DFT-HSE06 predicts that the (101) surface of FeAuZn in #129 (d$_{slab}$ = 11.3 Å) has a calculated band gap of 0.00 eV.
PET-OMat-S (machine-learned potential) gives Sc$_{4}$IrCu$_{2}$In in #166 a formation energy of -0.53 eV per atom.
DFT-PBEsol gives Co4PtNi in Pmm2 a lattice constant a of 2.554 Å, a lattice constant b of 3.484 Å and a lattice constant c of 7.624 Å.
DFT-r2SCAN gives neutral antisite tellurium on the zinc sublattice (next to 4 Te) in Zn$_{2}$SeTe in #25 (periodic cell with 24 atoms) (remark: doubtful) a net spin moment of the cell of 0.222 μB and a largest spin moment on one atom of 0.043 μB.
DFT-r2SCAN predicts that a neutral titanium vacancy defect (site 3 of 3) in MgTi$_{5}$ in #187 (periodic cell with 24 atoms) has a largest shift of a host atom of 1.485 Å.
DFT (LDA) gives the (11$\bar{2}$0) surface of YScAsTe in #160 (d$_{slab}$ = 10.0 Å) (remark: doubtful: it includes the strain energy of another functional's geometry) a surface energy of 1.18 J/m².
DFT-PBEsol predicts that the (110) surface of LaY$_{3}$In$_{2}$ in #26 (d$_{slab}$ = 14.0 Å) has a work function of 3.52 eV.
DFT-HSE06 gives a neutral gold vacancy defect (site 2 of 3) in Ni$_{3}$Au$_{3}$InSn$_{5}$ in #156 (36-atom supercell, elemental reference states) (remark: doubtful: it includes the strain energy of another functional's geometry) a formation energy of 1.32 eV.
DFT-PBEsol predicts that a (11$\bar{2}$0) slab of IrB (with a thickness of about 14 Å) has a density of states within about 0.2 eV of the Fermi level of 0.439 states/eV per atom.
PBEsol+DMFT gives a hydrogen atom occupying an oxygen lattice site in corundum-type Ti$_{2}$O$_{3}$ in #167 (16.7% H-doped) a largest lasting moment of a d shell in the paramagnet of 0.215 μB and a largest instantaneous moment of a d shell of 1.418 μB.
DFT-r2SCAN predicts that VMo$_{4}$Si$_{10}$ in #139 has a lattice constant a of 3.185 Å and a lattice constant c of 39.06 Å.
DFT-r2SCAN predicts that a bismuth atom occupying a tin lattice site (site 1 of 2) in SnSi$_{3}$C$_{2}$Ge$_{2}$ in #6 (1 out of 4) has a lattice constant a of 6.323 Å, a lattice constant b of 3.617 Å, a lattice constant c of 12.10 Å, a mean distance from the doped site to its 3 nearest neighbours of 2.367 Å and a change in volume per atom of 1.584 %.
DFT-HSE06 predicts that the (11$\bar{2}$0) surface of MgYAlGe$_{2}$ in #156 (d$_{slab}$ = 4.2 Å) has an ionization potential of 4.38 eV.
optB86b-vdW predicts that ScNi$_{2}$Al in #225 has a calculated band gap of 0.00 eV.
GFN1-xTB (tight binding) gives neutral lithium in an interstitial position in Pt$_{5}$S$_{3}$Se$_{6}$Te in #156 (periodic cell with 45 atoms) a density of states within about 0.4 eV of the Fermi level of 0.323 states/eV per atom.
DFT-HSE06 gives an aluminum atom occupying a tin lattice site in TiPt$_{6}$Sn in #123 (1 out of 4) a density of states within about 0.4 eV of the Fermi level of 0.289 states/eV per atom.